an extra Co atom in amorphous SiOₓ with x = 1.5, charge 0, mean over cells
functional: r2SCAN+rVV10 on r2SCAN geometries
remark: not checked against measurements; the glass is a bond-switching model
energy barrier to migrate 10 Å from the most stable site: 1.75 eV

bare a-InGaZnO4 surface, C atom (in C9H17N2Zr; bonded to 3 H and N; one of 4 alike) of reacted ZrCp(NMe2)3 (split into C9H17N2Zr (on O and Zn) and C2H6N (on Ga)), adsorption density 0.86 nm⁻²
functional: PBEsol ΔSCF on r2SCAN+rVV10 geometries
remark: not checked against measurements; one small patch, and a learned potential made the glass; other products may be lower
C 1s core-level shift (CLS) referenced to C with 3 H and one N as bonded neighbors in an isolated ZrCp(NMe2)3 molecule: 0.65 eV

a Si dangling bond (backed by two O and one Ge) near the interface of SiO2 on Ge(001), 1.1 Å into the amorphous SiO2 from interface 2, total charge 0, reaction: Si• + H2 → Si-H + H
functional: r2SCAN+rVV10
remark: one path at one site in one model; the bonds that change differ from those named; the released atom ends up bonded, not free; an end point may not be fully relaxed; the same calculation in HSE06 missed its lab check
E_TS relative to neutral DB + H2(g): 0.93 eV
final-state energy, E_FS, with the bare neutral dangling bond and H2 in the gas phase as the energy zero: -0.47 eV

gas-phase conversion of WOCl3F to WOCl4 via protonolysis by HCl with release of HF
functional: ωB97X-D3(BJ)
entropy change of the reaction at 298 K and 1 bar: -13.9 J/(mol K)
ΔZPE of reaction: 4.0 kJ/mol

amorphous In-Ga-Zn oxide (In:Ga:Zn = 3:1:1), H atom (of a hydroxyl; nearest O at 0.984 and 1.93 Å; its O has Ga at 1.92 Å (which has 6 O), Zn at 2.03 Å (5 O), In at 2.59 Å (6 O)) at interstitial H (charge +1; as a hydroxyl; nearest metals Ga at 2.4 Å, Zn at 2.4 Å, Zn at 2.7 Å, In at 3.0 Å and In at 3.2 Å)
functional: r2SCAN
remark: such values missed their lab check, which had only other elements; a learned potential made the glass
²H quadrupole coupling constant C_Q: 0.240 MHz
EFG tensor asymmetry: 0.07

Si2ON2 (Cmc2_1), P interstitial (P_i)
functional: r2SCAN
closest phosphorus–silicon distance, charge state -3: 2.07 Å

Ti(OiPr)4 adsorbed on bare wurtzite ZnO(10-10), non-dissociative adsorption, θ = 0.54 nm⁻²
functional: ωB97M-V//r2SCAN+rVV10
remark: not checked against measurements
E_ads (negative for stable adsorption): -3.77 eV

monoclinic ZrO2 (P2_1/c), La-Y pair (LaZr–YZr), charge -1, spin 1/2, about C1 symmetry, nucleus: O with 1 Zr at 2.08 Å, 1 O at 2.14 Å, 1 Y at 2.17 Å and 1 La at 2.31 Å, with the most spin
functional: HSE06
remark: this charge is never the stable one
p contribution to the site's PAW-sphere spin magnetisation: 0.467 electrons

amorphous SiO2 with 4.1 F per nm², ligand transfer F* + CCl4 → Cl* + CFCl3, which hands Cl to a top Si atom (originally bonded to 3 O and 1 F), 1.45 nm² cell
functional: RPBE//r2SCAN+rVV10
remark: r2SCAN+rVV10 missed its lab check on barriers; a higher saddle may lie on the way; one patch of a glass that a learned potential made; the saddle covers only part of the step; the saddle may be that of another motion; the surface is metastable, as it has a lower form
activation energy E_a, referenced to the adsorbed state: 2.41 eV
E_TS − E_separated reactants: 2.81 eV
reverse activation energy from the adsorbed products: 1.02 eV
overall barrier including desorption (largest rise from any state to a later one): 2.81 eV

gallium arsenide GaAs, N-Sn pair (NAs–SnGa), charge 0, spin 1/2, about C3v symmetry, nucleus: Sn with 1 N at 2.37 Å and 3 As at 2.67 to 2.68 Å, part of the defect, 2.37 Å from the atom with the most spin
functional: HSE06
remark: the isotropic part lacks core polarization
A(¹¹⁹Sn) principal value (smallest in magnitude): -8514 MHz
¹¹⁹Sn HFC tensor principal value (second largest in magnitude): -8514 MHz
largest-magnitude principal value of the ¹¹⁹Sn hyperfine tensor: -8596 MHz

Mg/Hf co-substituted wurtzite GaN with cation-site fractions of 16.7% Mg and 16.7% Hf, (0001)-oriented film at 0% biaxial strain, single Ga32Mg8Hf8N48 special quasirandom structure
functional: r2SCAN+rVV10
remark: not checked against measurements
longitudinal acoustic velocity along c (open circuit): 6.56 km/s

intermediate of the gas-phase reaction Hf(N(CH3)2)3Cp + cyclo[NHSiH2NHSiH2] → Hf(NHSiH2NHSiH2N(CH3)2)(N(CH3)2)2Cp, singlet, with both the old and the new bonds, off the path; second reactant: a molecular model of a silazane ring of two Si; surface modeled: silicon nitride
functional: ωB97X-D3(BJ)
overall charge on the first reactant's atoms by Hirshfeld (stockholder) partitioning: 0.18 e